First-principles data

(110)-oriented Hf4TiN5 surface (space group I4/m), 19.9 Å thick layer by HSE06 → electronic density of states near the Fermi level (within about 0.2 eV) 0.334 states/eV per atom